DFT results

## a-La$_2$O$_3$/a-SiO$_2$ interface with a nearby oxygen vacancy, 1.2 Å into the amorphous SiO2 from interface 1, total charge 0, reaction: Si-Si + H2O → Si-OH + H-Si
RPBE results
remark: one path at one site in one model; the reactants have a lower arrangement; not checked against measurements
E$_{IS}$ − E(site⁰) − E(H$_2$O, gas): 0.25 eV